Simulation summary

NaLi2LaP2 (space group P-3m1, No. 164), (11-20) surface plane, d_slab = 8.6 Å | HSE12 | calculated Eg (direct): 1.979 eV
TaCo3 (space group I4/mmm, No. 139), (100) surface plane, d_slab = 3.6 Å | HSE06 hybrid DFT | density of states within about 0.2 eV of the Fermi energy: 0.318 states/eV per atom | spin polarization ratio near the Fermi energy: 29.97 % | max. atomic spin moment ms: 1.836 μ_B
VIrAl2 (space group Fm-3m, No. 225) | MACE-MPA-0 (machine-learned potential) (remark: without LO-TO splitting) | ω_max(Γ): 286 cm^-1
Ti8Zn (space group I4/mmm, No. 139), (001) surface plane, d_slab = 7.8 Å | DFT (PBEsol) | surface energy γ: 1.85 J/m2
Ag2MoBr6 (space group R-3, No. 148) | optB86b-vdW+SOC | magnetic moment per atom: 0.22 μB per atom
RhCo4Ga5 (space group P4/mmm, No. 123), V_Co^× (next to 6 Co and 8 Ga), 40 atoms per supercell | r²SCAN+rVV10 | density of states within about 0.4 eV of the Fermi energy: 0.416 states/eV per atom | spin polarization ratio near the Fermi energy: 14.76 % | max. atomic spin moment ms: 0.795 μ_B
CoPd3Ni4 (space group I4/mmm, No. 139), (100) surface plane, d_slab = 3.7 Å | HISS (remark: doubtful: the cells may be in different spin or electronic states, so their differences needn't come from the stated change) | WF: 4.64 eV
Ca6SeS5 (space group C2/m, No. 12) | r2SCAN meta-GGA | reciprocal of the direction-averaged inverse hole effective mass: 0.509 m_0 | arithmetic mean of the Voigt and Reuss shear moduli: 41.75 GPa | Hill Young's modulus EH: 101.5 GPa | Poisson's ratio νH in the Hill approximation: 0.216 | polycrystalline longitudinal elastic wave velocity vl: 6.416 km s⁻¹ | polycrystalline transverse sound velocity: 3.861 km s⁻¹
In5Se6 (space group C2/m) | HSE06 hybrid DFT | density of states within about 0.4 eV of the Fermi energy: 0.190 states/eV per atom
La2ScZn (space group P4mm), neutral Zn vacancy, 32-atom cell | DFT (PBEsol) | density of states within about 0.4 eV of the Fermi energy: 1.261 states/eV per atom
CaCu6Si2 (space group P4/mmm, No. 123), Sb_Si, substitution level 1/8 | DFT (PBEsol) | density of states within about 0.4 eV of the Fermi energy: 0.292 states/eV per atom
Nb2W2O11 (space group R-3m, No. 166), 2D sheet, 2 monolayers | EV93 | electron affinity (EA): 6.01 eV
La4SSe5 (space group Immm), (100) surface, 4.3 Å film | r2SCAN meta-GGA | mean distance to the closest neighbouring atom: 2.812 angstrom | separation of the film's two opposite outermost atomic planes: 3.728 angstrom | shortest nearest-neighbor distance: 2.651 angstrom
calcium orthostannate (space group Pbam, No. 55), Y_Ca, substitution level 1/8 | r2SCAN meta-GGA | calculated largest gap near EF: 3.276 eV | calculated highest occupied to lowest unoccupied eigenvalue gap: 0.000 eV [expt.: undoped Ca2SnO4 (Pbam): band gap 5.05 eV]
In3Al3SeSTe4 (space group Cm, No. 8) | OFR2 (remark: doubtful: it includes the strain energy of another functional's geometry) | enthalpy of mixing ΔH_mix from the Cm end members In3Al3S2Te4 and In3Al3Se2Te4: 0.366 meV/atom
SrCaNi4Sn2 (space group P-6m2, No. 187) | rev-vdW-DF2 | density of states within about 0.4 eV of the Fermi energy: 0.665 states/eV per atom
Al4GaN3As2 (space group P1, No. 1) | r2SCAN meta-GGA | enthalpy of mixing ΔH_mix from the C2 end members Ga5N3As2 and Al5N3As2: 17.21 meV/atom
Au2SiO3 (space group Cc, No. 9) | GW (G0W0@PBEsol) | calculated energy band gap: 2.21 eV
Sc3In3Ga2N8 (space group Cm), neutral In-on-Ga antisite (6-fold site), 48-atom cell, from the pure elements | HSE06 hybrid DFT (remark: doubtful: it includes the strain energy of another functional's geometry) | defect formation enthalpy ΔHf: 0.48 eV
CaPt2AlSi (space group P4/nmm, No. 129), (100) surface plane, d_slab = 4.1 Å | r²SCAN+SOC (remark: doubtful: it includes the strain energy of another functional's geometry) | surface energy γ: 1.21 J/m2
Hg3Zn5S4Te4 (space group Pm, No. 6), Hg_i^×, relative to the pure elements, supercell of 32 atoms | r²SCAN+rVV10+SOC (remark: doubtful: it includes the strain energy of another functional's geometry) | defect formation enthalpy ΔHf: 2.04 eV
CeRh3B2 (space group P6/mmm, No. 191), V_Ce^×, 36 atoms per supercell | DFT (PBEsol) | average nearest-neighbor outward relaxation at the defect site: -0.021 angstrom | displacement d_max of the most displaced host atom: 0.342 angstrom
Cs2Rb2Ag2PAs (space group Pm, No. 6) | MACE-MPA-0 (machine-learned potential) | polycrystalline transverse sound velocity: 1.304 km s⁻¹ | ΘD (elastic): 133.2 K
Ga2TaSbO8 (space group Cmmm, No. 65), V_Ga^×, 24 atoms per supercell | DFT (PBEsol) | calculated largest gap near EF: 1.733 eV | calculated highest occupied to lowest unoccupied eigenvalue gap: 0.000 eV
LaPdGe2, (001) slab, ≈9 Å thick, La → Lu substitution at the outermost La sites | OFR2 | density of states within about 0.2 eV of the Fermi energy: 0.497 states/eV per atom
HfTa3Si2 (space group Fmm2, No. 42), (110) surface plane, d_slab = 6.6 Å | HSE06 hybrid DFT | density of states within about 0.2 eV of the Fermi energy: 0.641 states/eV per atom
GaSeF (space group Pnnm, No. 58), 2D sheet, 2 monolayers | HSE06+D3 | ionisation energy: 8.43 eV
TiAuAl (space group Cmcm, No. 63) | SevenNet-0 (machine-learned potential) | volume per atom: 16.5 A^3/atom
Co3Pt3Ni2 (space group Immm, No. 71), (100) surface plane, d_slab = 7.3 Å | r2SCAN meta-GGA | surface energy γ: 2.25 J/m2
Zr2PtPdGa2 (space group P-6m2), (11-20) surface, 8.9 Å film | DFT (PBEsol) | WF: 4.65 eV
Ba4N2ClI (space group C2/m) | r2SCAN meta-GGA (remark: doubtful) | reciprocal of the direction-averaged inverse hole effective mass: 1.697 m_0
Hf2Mn3Ga (space group P63/mmc, No. 194) | r²SCAN+SOC | density of states within about 0.4 eV of the Fermi energy: 0.844 states/eV per atom